We ran LDA on A-site-ordered perovskite YV4Cu3O12 and found that its near-Fermi-level density of states (DOS, window half-width ≈ 0.4 eV) is 0.407 states/eV per atom and its largest single-site spin moment (m_max) is 0.001 μB.